According to DLPNO-CCSD(T)/CBS//B3LYP-D4 plus ωB97M-V/SMD solvation, the aqueous cleavage of the Ge-Si bond of GeH2(SiH3)-SiH3 (a cluster model of SiGe) by OH⁻ (no further explicit waters, etchant at 1 mol/L, direct path with no adduct) (remark: this method missed its lab check; with so few waters the barrier may be far off; ωB97M-V's barriers for Ge and SiGe are far above those from measured etch rates) has an effective activation Gibbs energy at 25 °C (maximum rise above the lowest preceding minimum, reactants included) of 83.4 kJ mol⁻¹ and a log10 of the Eyring rate constant per bond (s⁻¹) at 25 °C and 1 M etchant of -1.8.
At the HSE06//r2SCAN+rVV10 level, the surface obtained from bare rutile GeO₂(110) by removing 2.8 O per nm² and incorporating 2 F for every O lost (1.07 nm² cell) (remark: sensitive to the slab's thickness) shows an E_VBM − E_vac for the upper half of the slab of -10.05 eV and a lowest empty level of the top half of the slab, measured from vacuum of -5.67 eV.